RbTbZnTe₃ [Cmcm, #63] was studied in BEEF-vdW (remark: not the ground state), where its largest on-site spin moment equals 5.654 Bohr magnetons. Within DFT (r2SCAN), the (11-20) surface of Li2NbF6 [P-31m] (9.9 Å film) is found to have a density of states within about 0.2 eV of the Fermi energy of 1.153 states/eV per atom. Within HSE12, the (010) surface of Cu2CdIn2Se5 [Cm] (8.3 Å film) (remark: doubtful: it includes the strain energy of another functional's geometry) is found to have a surface energy per unit area of 0.37 J/m². Sc replacing Mg in MgMo₃S₄ [P-1, #2] (1/4 substitution) was studied in SevenNet-0 (machine-learned potential), where its ΔE_sub equals -1.35 eV. La₂CoSi [R3m, #160] was studied in DFT (r2SCAN), where its density of states within about 0.4 eV of the Fermi energy equals 1.060 states/eV per atom. Within DFT-PBEsol, Zn replacing Al in LaCo₄Al [P-6m2, #187] (1/6 substitution) is found to have a ΔE_sub of 0.56 eV. A slab model of the (001) surface of Mg₂Pd₄Sn₃ (thickness ≈ 9 Å, indexed as {0001} in the underlying hexagonal cell, Ga substituted for the outermost Sn) was studied in optB88-vdW, where its density of states within about 0.2 eV of the Fermi energy equals 0.466 states/eV per atom. A neutral Sr vacancy in Sr2Ir2O7 [Fd-3m] (44-atom cell) was studied in DFT (r2SCAN), where its maximum displacement of a host atom from its unrelaxed position equals 0.287 Å.